- ordered AlSe0.5S0.5 in Pmn21: PET-MAD-S 1.6 (machine-learned potential) K_0 38 GPa